Calculated properties

Compound  Case  Functional  Remark  Thermodynamic energy threshold E_thr at 0 K [eV]
gas-phase dissociative ionization e⁻ + SiMe3F → SiMe2F + CH3⁺ + 2 e⁻  -  CCSD(T)//ωB97X-D3(BJ)  not checked against measurements  13.86
gas-phase dissociative ionization e⁻ + AlF3(thf) → AlF2(thf) + F⁺ + 2 e⁻  thf: tetrahydrofuran  B2GP-PLYP-D3(BJ)//ωB97X-D3(BJ)  not checked against measurements  24.53